Computed values

r²SCAN shifted to the HSE06 gap + spin-orbit coupling gives BiB3S6 in P1 a refractive index at long wavelengths of 2.92, an electronic permittivity of 8.50, a refractive index at 589 nm of 3.49, a birefringence at long wavelengths of 0.230, a birefringence at 589 nm of 0.592 and an onset of direct absorption at 1 per μm of 1.70 eV.
r²SCAN+rVV10 gives GdMnRbS$_3$ in Cmcm, #63 a nearest neighbours (Mn–S) of 2.35 Å, a nearest neighbours (Gd–S) of 2.77 Å and a nearest neighbours (Rb–S) of 3.35 Å.
r²SCAN gives La2AgSn in P21/m a bulk modulus of 53 GPa.
r²SCAN predicts that AuIr$_2$Zn$_8$ in Cmmm, #65 has a mean Bader charge (Ir) of -1.05 e, a mean Bader charge (Au) of -1.08 e and a mean Bader charge (Zn) of 0.40 e.
r²SCAN predicts that Cs2CuF6 in I4/mmm has a computed least direct gap of 0.31 eV.
r²SCAN gives CaHKO$_4$Si in P2$_1$, #4 an energy above hull of 17 meV/atom, a cohesive energy of 5.27 eV/atom and a density of 2.82 g/cm³.
r²SCAN+rVV10 gives Cs3KTl2Br6 in C2/m a computed least direct gap with spin-orbit coupling of 3.65 eV.
r²SCAN+U shifted to the HSE06 gap predicts that Ba2CaFeV2F14 in C2/c has a computed onset above band gap of 0.00 eV, an onset of direct absorption at 10 per μm of 6.78 eV, a direct absorption at 589 nm of 0.00 per μm and an efficiency of an ideal solar cell 0.5 μm thick by direct absorption of 2.3 %.